First-principles data

1. monoclinic HfO2 (P21/c), N on O's site next to a vacancy of O, charge 0, spin 1/2, on the O site with 4 Hf at a mean 2.20 Å and the O site with 3 Hf at a mean 2.08 Å, about C1 symmetry, nucleus: O with 4 Hf at 2.15 to 2.28 Å, 6.05 Å from the atom with the most spin: r2SCAN on HSE06 geometries electric quadrupole interaction constant eQV_zz/h of O-17 -0.94 MHz, Voronoi spin population of the atom 0.008 electrons
2. GaInO4Zn (P2/m), Co-on-Ga substitution (CoGa), Ga and Zn ordered in rows, charge 0, spin 2, about Cs symmetry, nucleus: O with 1 Ga at 1.88 Å, 2 Zn at 1.97 Å and 1 Co at 2.16 Å, 2.16 Å from the atom with the most spin: HSE06 (remark: the sign means little, as η is near 1) electric quadrupole interaction constant eQV_zz/h of O-17 -2.32 MHz, asymmetry parameter η 0.92